Computed values

Within HSE06 hybrid DFT, interstitial molecular H$_{2}$ in low-density amorphous InGaZnO$_{4}$ (ρ = 5.53 g/cm³) (Fermi level at the CBM, referenced to gas-phase H$_{2}$) (remark: a learned potential made the glass; not checked against measurements) is found to have a standard deviation of the formation energy of intact H$_{2}$ over void-adjacent sites in charge state 0 of 0.06 eV.